Calculated properties

AlN(0001) slab with three F adatoms per four first-layer Al atoms, surface Al atom (bonded to 3 N, and to Cl of the adsorbate; 1.8 Å below the adsorbate-free surface's top heavy atom) beside intact adsorbed SiMe3Cl, coverage = 1.00/nm2 | HSE06 ΔSCF on r2SCAN+rVV10 geometries (remark: its lab check passed, but had no case like this; the slab has an unscreened polarization field; the slab's own field lowers the top's lines by roughly 0.55 eV against the substrate's; at best metastable, as a reacted form is lower; a bond of the surface opens) | XPS chemical shift of Al 2p3/2 from the substrate component 0.48 eV